* ZrRb2Cl4Br2 (0 1 0) [C2/m], 3.6 Å slab: PBEsol ionization potential 6.83 eV
* Ga6P3AsSb2 [P3m1], Ge(Sb) (site 2 of 2), 1 out of 6: r2SCANh (remark: doubtful) theoretical widest gap near the Fermi level 0.203 eV, theoretical gap between filled and empty levels 0.000 eV, net spin moment of the cell 0.004 μB, largest spin moment on one atom 0.005 μB
* Ta2Si (ditantalum silicide) [Pnma], (1 0 0)-oriented surface, 10.1 Å slab: MS-PBEl density of states within about 0.2 eV of the Fermi level 0.627 states/eV per atom
* epsilon-molybdic anhydride, P(Mo), doped with 25% phosphorus: HSE12 (remark: doubtful) theoretical widest gap near the Fermi level 3.035 eV [lab value: undoped MoO3 (Pnma): optical gap = 3.1 eV (commercial sample, approximate, optical absorption edge)]
* ZrAgAl [Cmcm], (001) surface, 10.8 Å film: r2SCAN+SOC surface energy 1.52 J/m²
* ReOCl4 [I4], P substituting for O, 1 in 5: LDA net spin moment of the cell 4 μB, largest spin moment on one atom 0.631 μB
* La2IrRhAu [Pm]: r2SCAN bulk modulus 87 GPa
* Zr15C11NO3 [Cm]: MS-PBEl density of states within about 0.4 eV of the Fermi level 0.291 states/eV per atom
* Al5NiRu5Nb [I-4m2], neutral V(Al) (site 3 of 3), supercell of 24 atoms: MS0 density of states within about 0.4 eV of the Fermi level 0.574 states/eV per atom
* Sn2Pb3S4Se (1 1 0) [I4mm], 11.7 Å slab: HSE06 theoretical band gap 1.11 eV
* TaW3S7Te [P1], neutral S vacancy (site 5 of 7), 24-atom cell, from the pure elements: HSE06+D3(BJ) (remark: doubtful: it includes the strain energy of another functional's geometry) defect formation energy 4.12 eV
* ReO2F3 [P21/c], N substituting for O (site 2 of 2), 1 in 16: rVV10 (remark: doubtful: the cell isn't fully relaxed) substitution energy 4.52 eV
* In3Ga5P2Sb6 [Pmm2], As substituting for P (next to 2 Ga and 2 In), 1 in 4: HSE06 theoretical widest gap near the Fermi level 0.374 eV, theoretical gap between filled and empty levels 0.374 eV
* Mn2B (dimanganese boride) [Fddd], (0 1 0)-oriented surface, 7.1 Å slab: r2SCAN+rVV10 (remark: doubtful: the cells may be in different spin or electronic states, so their differences needn't come from the stated change) work function 4.51 eV
* Ga3BP4 [P-4m2], Hg(Ga) (site 2 of 2), 1 out of 12: PBEsol+U (remark: doubtful) net spin moment of the cell 0.003 μB, largest spin moment on one atom 0.000 μB
* Hf5RuRh4 [P4/mmm], (110) surface, 7.0 Å film: HSE06 (remark: doubtful: it includes the strain energy of another functional's geometry) surface energy 1.70 J/m²